First-principles data

We ran r2SCAN-D4//ωB97X-D3(BJ) on the prereaction complex for gas-phase formation of RuO(OH)$_{3}$F and HF from RuO(OH)$_{2}$F$_{2}$ and H$_{2}$O by protonolysis (in the singlet electronic state) (remark: not checked against measurements) and found that its enthalpy change from the free reactants at 298 K is -32.4 kJ mol⁻¹.

When the prereaction complex for gas-phase formation of Ta(CH$_{3}$)(NH$_{2}$)$_{2}$Cl$_{2}$ and CH$_{4}$ from Ta(CH$_{3}$)$_{2}$(NH$_{2}$)Cl$_{2}$ and NH$_{3}$ by protonolysis (in the singlet electronic state) is calculated with ωB97M-V//ωB97X-D3(BJ) (remark: not checked against measurements), the enthalpy change from the free reactants at 298 K is -67.3 kJ mol⁻¹.

When the prereaction complex for gas-phase formation of Ta(OH)$_{4}$I and HI from Ta(OH)$_{3}$I$_{2}$ and H$_{2}$O by protonolysis (in the singlet electronic state) is calculated with PBE0-D3(BJ)//ωB97X-D3(BJ) (remark: not checked against measurements), the enthalpy change from the free reactants at 298 K is -58.9 kJ mol⁻¹.

When the reactant complex of the gas-phase ligand exchange Hf(N(CH3)2)3Cp + AlCl3 → Hf(N(CH3)2)3Cl + AlCpCl2 (in the singlet electronic state) is calculated with ωB97M-V//ωB97X-D3(BJ) (remark: not checked against measurements), the enthalpy change from the free reactants at 298 K is -196.2 kJ mol⁻¹.

We ran PBE0-D3(BJ)//ωB97X-D3(BJ) on the post-reactive complex for MoO$_{2}$Cl$_{2}$ + In(CH$_{3}$)$_{3}$ → MoO$_{2}$(CH$_{3}$)Cl + In(CH$_{3}$)$_{2}$Cl (ligand exchange, gas phase) (in the singlet electronic state) (remark: not checked against measurements) and found that its enthalpy change from the free reactants at 298 K is -110.5 kJ mol⁻¹.

When the reactant complex of the gas-phase protolysis TaCl4F + HF → TaCl3F2 + HCl (singlet) is calculated with PW6B95-D3(BJ)//ωB97X-D3(BJ) (remark: not checked against measurements), the enthalpy change from the free reactants at 298 K is -26.5 kJ mol⁻¹.